When a surface Mo atom (bonded to 10 Mo, and to Hf of the adsorbate; level with the adsorbate-free surface's top heavy atom) beside the adsorbed product of the step HfCl4 → HfCl3* + Cl* on clean Mo(110) (coverage 0.89 per nm²) is calculated with RPBE ΔSCF on r²SCAN+rVV10 geometries (remark: its lab check passed, but had no case like this; the product may have lower forms), the BE(Mo 3d5/2) relative to the Fermi edge with single-line experimental calibration is 227.50 eV and the binding energy offset of the molybdenum 3d5/2 photoemission peak from the substrate's own peak is -0.39 eV. We ran r²SCAN ΔSCF on a Mo atom (bonded to 13 Mo at 2.54 to 3.25 Å; 2.2 Å into the electrode from the electrode's outer plane) in a stack of monoclinic HfO2(010) between Mo(110) electrodes (remark: atoms' shifts narrowly missed their lab check; one small model of the interface) and found that its Mo 3d5/2 XPS peak position in binding energy (E_F = 0, calibrated to one measured peak) is 228.10 eV and its ΔE_B(Mo 3d) relative to the mean line inside the electrode is -0.03 eV.